Simulation summary

According to r²SCAN+rVV10, the etch step (*O)3SiCl + HF(g) + HF(g) → (*O)3SiF + HCl(g) + HF(g) (HF replacing Cl, with a second HF as the proton's relay) on SiO2(101) (α-cristobalite, 4.9 Cl/nm²) (1.63 nm² cell) (remark: not checked against measurements) has a co-adsorption energy of both molecules before reaction (negative if bound) of -0.67 eV, a reaction energy (from the separated reactants to the separated products) of -0.55 eV, a reaction energy (from the separated reactants to the adsorbed products, before desorption) of -1.08 eV and a desorption energy of both gaseous products of 0.53 eV.
At the ωB97M-V//r²SCAN+rVV10 level, the etch step (*O)(*Si)(*SiH)SiF + HF(g) + H2O(g) → (*O)(*Si)SiF2 + *SiH2 + H2O(g) (HF breaking the Si-Si dimer bond, with H2O as the proton's relay; O inserted in one of its back bonds) on Si(100)-(2×1):H with one H on each dimer atom (1.18 nm² cell) (remark: not checked against measurements) shows a co-adsorption energy of both molecules before reaction (negative if bound) of -0.87 eV, a reaction energy (from the separated reactants to the separated products) of -1.99 eV, a reaction energy (from the separated reactants to the adsorbed products, before desorption) of -2.23 eV and a desorption energy of the gaseous product of 0.24 eV.